DFT results

We ran WC on Mg2SSe (R-3m) (at 2.5 GPa) and found that its mean atomic volume is 18.3 A^3/atom.
When La2PtCuGe2 (P-6m2) is calculated with PET-OMat-S (machine-learned potential), the Hill-averaged shear modulus GH is 26.14 GPa, the modulus of elasticity (Hill average) is 70.60 GPa, the stiffness matrix element C11 is 135.9 GPa, the stiffness matrix element C12 is 80.33 GPa, the stiffness matrix element C13 is 60.39 GPa and the stiffness matrix element C33 is 78.51 GPa.
When LaAgAl6 (P4/mmm) is calculated with r2SCAN+SOC, the density of states N(E) averaged over approximately EF ± 0.2 eV is 0.259 states/eV per atom.
When Sc4InN2S (P-6m2) (on the lattice of Sc4InC2S) is calculated with HISS, the computed electronic band gap is 0.00 eV.
We ran MS1 on ZrPtSSe3 (P3m1) (remark: doubtful: it includes the strain energy of another functional's geometry) and found that its formation energy is -0.96 eV atom⁻¹.
We ran GAM on NaICl2 (P63/mmc) (remark: without LO-TO splitting) and found that its maximum zone-center phonon frequency (no LO-TO splitting) is 262 cm⁻¹.
We ran GGA-PBEsol on ScCuGa2 (R-3m) and found that its formation energy is -0.42 eV atom⁻¹.
When Sr2CN2F2 (P-3m1) (+1% uniaxial strain along [1-100]) is calculated with SevenNet-l3i5 (machine-learned potential), the lowest q = 0 optical phonon frequency ν_opt (minus sign if imaginary) is 71.98 cm⁻¹.